With DFT-PBE, we obtain for TiMo (Cmmm, orthorhombic) (external pressure of 8 GPa) a calculated band-gap energy of 0.0 eV.